armstrongite (CaZrSi6O15·2H2O) by DFT (r2SCAN) → unsigned quadrupole coupling constant (QCC) of Zr 37.4 MHz, Zr NQR frequency ν_NQR (highest line) 10.3 MHz